Calculated properties

Task: estimate the PBEsol+DMFT result for SnMo2WS8 in P3m1, No. 156.
Answer: maximum PM-phase persistent d-shell moment 0.003 Bohr magnetons and max. instantaneous d moment 1.751 Bohr magnetons

Q: What does BEEF-vdW give for Va_{In}[0] in BiIn2Ni8 in P4/mmm, No. 123 (supercell of 44 atoms)?
A: The density of electronic states g(E) within roughly 0.4 eV on either side of the Fermi level is 1.043 states/eV per atom, the near-E_F spin polarization is -18.20 %, the total spin moment per cell is 4.368 Bohr magnetons and the maximum site-projected spin moment is 0.339 Bohr magnetons.

Q: What does r²SCAN give for Cu substituting for Ge in hexagonal-diamond Ge in P63/mmc (1 in 48)?
A: The lattice constant a is 3.978 Å, the lattice parameter c is 6.617 Å, the average distance from the dopant site to its 4 nearest neighbors is 2.335 Å and the change in average atomic volume is -0.484 %.

Task: estimate the HSE result for the Mn2LaSiN (100) surface in Cmcm, No. 63 (3.8 Å thick film) (remark: not the ground state).
Answer: calculated energy gap 0.0 eV